First-principles data

Compound & System & Theory & Remark & Result \\
\hline
MoOCl4* → MoOCl3* + Cl* on Mo(110) precovered with 5.3 O/nm² & 1.12 nm² cell & harmonic transition-state theory on optB88-vdW//rev-vdW-DF2 & the same calculation in rev-vdW-DF2 missed its lab check on clean surfaces' barriers; it may split as it lands; the layer rearranges into a higher form than its reference, and a lower one may exist & log10 of the reverse rate constant in s⁻¹ at 300 °C, per site at unit coverages 5.4 \\
Br atom transfer from adsorbed SiHBr to the Si-terminated (112) surface of tetragonal MoSi2, leaving SiH* & - & harmonic transition-state theory on r2SCAN+rVV10//rev-vdW-DF2 & the same calculation in rev-vdW-DF2 missed its lab check on barriers; the surface itself rearranges & log10 of the reverse rate constant in s⁻¹ at 300 °C, per site at unit coverages 6.7 \\
dissociation of adsorbed cyclo[CH(SiH)CHCHCHCH] into adsorbed Cp and adsorbed SiH on Si-terminated C54-TiSi2(111) & - & harmonic transition-state theory on RPBE//rev-vdW-DF2 & the surface itself rearranges & log10 of the reverse rate constant in s⁻¹ at 300 °C, per site at unit coverages 8.4 \\
reaction Ru(EtCp)(dmpd)* → Ru(EtCp)* + dmpd* on Ru(0001) & dmpd: 2,4-dimethylpentadienyl & harmonic transition-state theory on optB88-vdW//rev-vdW-DF2 & the same calculation in rev-vdW-DF2 missed its lab check on barriers; only an estimate, as no saddle converged & log10 of the reverse rate constant in s⁻¹ at 300 °C, per site at unit coverages -17.6; reactive sticking coefficient at 300 °C (log10) 0.0 \\